First-principles data

compound  symmetry  system  theory  remark  result
orthorhombic SiSe2  Ibam  +3% biaxial strain in the (100) plane  PET-OMat-S+D3(BJ) (machine-learned potential)  -  total energy per atom referenced to zero strain 7.995 meV/atom; direction-averaged in-plane stress σip (positive for tension) 1.474 GPa
ordered NbAs₀.₂₅P₀.₇₅  C2, No. 5  +2.4% uniaxial strain along [010]  PET-OMat-S (machine-learned potential)  -  total energy per atom referenced to zero strain 5.095 meV/atom; uniaxial stress (tension positive) 4.150 GPa
ordered Ba₀.₅Sr₀.₅Zr₀.₅Ti₀.₅O₃  F-43m, No. 216  +2% biaxial strain in the (001) plane  DFT (PBE)  -  total energy per atom referenced to zero strain 10.64 meV/atom; direction-averaged in-plane stress σip (positive for tension) 5.995 GPa
Ir₁₁Ni  P-6m2, No. 187  +1.2% uniaxial strain along [1-100]  DFT (PBE)  doubtful  total energy per atom referenced to zero strain 3.205 meV/atom
Cu₂TlSe₂  I4/mmm, No. 139  +1.2% biaxial strain in the (100) plane  PET-MAD-S 1.6 (machine-learned potential)  -  total energy per atom referenced to zero strain 1.164 meV/atom; direction-averaged in-plane stress σip (positive for tension) 0.730 GPa
InGaAsBi  Pmm2, No. 25  -2.4% biaxial strain in the (100) plane  DFT (PBE)  -  total energy per atom referenced to zero strain 8.971 meV/atom; direction-averaged in-plane stress σip (positive for tension) -1.964 GPa
ordered Ba₀.₅Sr₀.₅TiO₃  Fm-3m, No. 225  +0.8% uniaxial strain along [001]  rigid-ion Morse (force field)  -  total energy per atom referenced to zero strain 0.362 meV/atom; uniaxial stress (tension positive) 1.156 GPa
Pt₂Cu₃Al₅  P4/mmm, No. 123  +1.5% biaxial strain in the (001) plane, other dimensions held  EAM (force field)  doubtful: it relaxed to a cell whose proportions differ from the given one's by over 8%  total energy per atom referenced to zero strain 4.244 meV/atom; direction-averaged in-plane stress σip (positive for tension) 2.962 GPa
LuYCo₄  F-43m, No. 216  +1% uniaxial strain along [110]  PET-OMat-S (machine-learned potential)  -  total energy per atom referenced to zero strain 0.366 meV/atom; uniaxial stress (tension positive) 0.786 GPa
SrAl₂HfO₆  Imm2, No. 44  +1.6% biaxial strain in the (001) plane, other dimensions held  MACE-MPA-0 (machine-learned potential)  -  total energy per atom referenced to zero strain 5.910 meV/atom; direction-averaged in-plane stress σip (positive for tension) 5.359 GPa
Sc₄InAl₂N₇  R3m, No. 160  +1.5% uniaxial strain along [1-100], other dimensions held  DFT (PBE)  -  total energy per atom referenced to zero strain 2.786 meV/atom; uniaxial stress (tension positive) 5.669 GPa
ReMoO₆  P4/mmm, No. 123  +0.8% biaxial strain in the (001) plane  PET-OMat-S (machine-learned potential)  -  total energy per atom referenced to zero strain 3.158 meV/atom; direction-averaged in-plane stress σip (positive for tension) 4.508 GPa
ordered Cd₀.₂₅Zn₀.₇₅S₀.₇₅Se₀.₂₅  R3m, No. 160  +3% biaxial strain in the (0001) plane  SevenNet-0 (machine-learned potential)  -  total energy per atom referenced to zero strain 13.90 meV/atom; direction-averaged in-plane stress σip (positive for tension) 3.181 GPa
M'-type yttrium tantalate  -  -1.5% biaxial strain in the (001) plane  DFT (PBEsol)  -  total energy per atom referenced to zero strain 5.316 meV/atom; direction-averaged in-plane stress σip (positive for tension) -4.511 GPa
zinc-blende InSb  F-43m  -0.5% uniaxial strain along [111]  PBE+D3  -  total energy per atom referenced to zero strain 0.150 meV/atom; uniaxial stress (tension positive) -0.294 GPa
ZrNbN₂  P4/mmm, No. 123  -3% biaxial strain in the (001) plane  PET-OMat-S (machine-learned potential)  -  total energy per atom referenced to zero strain 43.32 meV/atom; direction-averaged in-plane stress σip (positive for tension) -21.75 GPa
Sn2SSe  Pmm2  -0.5% uniaxial strain along [010]  DFT (PBE)  -  total energy per atom referenced to zero strain 0.249 meV/atom; uniaxial stress (tension positive) -0.585 GPa
GaAl₂N₃  Immm, No. 71  -1% biaxial strain in the (001) plane  DFT (PBE)  -  total energy per atom referenced to zero strain 3.474 meV/atom; direction-averaged in-plane stress σip (positive for tension) -6.184 GPa
VMoN₂  P-6m2, No. 187  -1.5% biaxial strain in the (0001) plane, other dimensions held  PET-OMAD-S (machine-learned potential)  -  total energy per atom referenced to zero strain 9.960 meV/atom; direction-averaged in-plane stress σip (positive for tension) -12.12 GPa
ordered Cd₀.₆Hg₀.₂Mg₀.₁Zn₀.₁Te  Pm, No. 6  -1% biaxial strain in the (001) plane  PET-MAD-S 1.6 (machine-learned potential)  -  total energy per atom referenced to zero strain 1.462 meV/atom; direction-averaged in-plane stress σip (positive for tension) -0.695 GPa
silver lanthanum tungstate  C2/m, No. 12  -3% biaxial strain in the (001) plane, other dimensions held  PET-OMAD-S (machine-learned potential)  -  total energy per atom referenced to zero strain 14.38 meV/atom; direction-averaged in-plane stress σip (positive for tension) -5.675 GPa
CaB6  Pm-3m  +0.8% biaxial strain in the (110) plane  r2SCAN+rVV10  -  total energy per atom referenced to zero strain 1.220 meV/atom; direction-averaged in-plane stress σip (positive for tension) 2.398 GPa
zinc hexafluorostannate  Pm, No. 6  -3% biaxial strain in the (100) plane  PET-OMAD-S (machine-learned potential)  -  total energy per atom referenced to zero strain 9.315 meV/atom; direction-averaged in-plane stress σip (positive for tension) -3.767 GPa
A7 antimony  -  -1% uniaxial strain along [11-20]  DFT (PBE)  -  total energy per atom referenced to zero strain 0.519 meV/atom; uniaxial stress (tension positive) -0.563 GPa